Calculated properties

formula, space group, system, theory, remark, result
orthorhombic BiScS₃, #62, -, "r2SCAN+rVV10, without spin-orbit coupling, averaged at 300 K, over all directions", -, average hole effective mass 1.16 m_0
cubic LiHf₃N₄, #221, -, r2SCAN, -, calculated electronic band gap 0.0 eV
orthorhombic RuAl₆, #63, -, r2SCAN, -, enthalpy of formation -0.3 eV/atom
SmTiPt6, P4/mmm, -, r2SCAN, -, enthalpy of formation -1.0 eV/atom
NaAg3O2, Ibam, -, r2SCAN, -, theoretical density 6.61 g cm⁻³; energy relative to the most stable decomposition products -25 meV per atom; energy of cohesion 3.13 eV/atom
monoclinic Sc₃Ti₄N₈, #12, -, r2SCAN, -, theoretical density 4.52 g cm⁻³; energy relative to the most stable decomposition products 91 meV per atom; energy of cohesion 6.45 eV/atom; electronic density of states at the Fermi level N(EF) 0.12 per eV per atom
monoclinic Ca₇ZnTa₃₂O₈₈, #5, -, r2SCAN, -, magnetic moment per atom 0.0 μB per atom
triclinic Si₂₄PoSe₄₇, #1, -, rev-vdW-DF2, -, enthalpy of formation -0.4 eV/atom
rhombohedral YPu₃O₈, #166, -, r2SCAN, -, mean atomic volume 13 Å^3/atom
monoclinic Hg₁₁Cd₁₂FeO₂₄, #12, -, r2SCAN, the magnetic order is undecided, magnetic moment per atom 0.1 μB per atom
cubic La₄Pb₃, #220, (3 2 1) surface, r2SCAN+rVV10, -, E_surf 1.1 J m⁻²
tetragonal LiZnPS₄, #82, -, "the study of doping limits (r2SCAN, against HSE06's band edges)", -, "depth of the n-type pinning level below the bottom of the conduction band 1.90 eV; p-type pinning energy relative to the VBM 0.89 eV; max(n-type doping limit below CBM, p-type doping limit above VBM) 1.90 eV"
triclinic Y₈Sc₇MoO₂₄, #2, -, r2SCAN0, the magnetic order is undecided, maximum local magnetic moment 1.66 Bohr magnetons; saturation magnetisation μ_0M_s 0.00 T; energy by which FM order is favored over the best competing order -1 meV per magnetic atom
orthorhombic Cu₂SiSe₂S, #36, -, r2SCAN+rVV10, -, K0 81 GPa
Pd3Ge, I4/mcm, (100) surface, RPBE, -, E_vac − EF 4.2 eV
AsTe, Fm-3m, -, r2SCAN, -, theoretical density 6.55 g cm⁻³; energy relative to the most stable decomposition products 152 meV per atom; energy of cohesion 2.42 eV/atom; electronic density of states at the Fermi level N(EF) 0.48 per eV per atom